Calculated properties

Task: estimate the HSE06 result for the Sn–Sr complex (SnHf–SrHf) in monoclinic HfO2 (P2_1/c, monoclinic) (charge -1, spin 1/2, about C1 symmetry, nucleus: Hf with 7 O at 2.03 to 2.29 Å, 2.14 Å from the atom with the most spin) (remark: this charge is never the stable one; the isotropic part lacks core polarization).
Answer: ¹⁷⁷Hf principal hyperfine coupling constant (smallest in magnitude) -3.03 MHz, intermediate-magnitude principal value of the ¹⁷⁷Hf hyperfine tensor -6.97 MHz and principal component of A(¹⁷⁷Hf) with the largest absolute value -7.37 MHz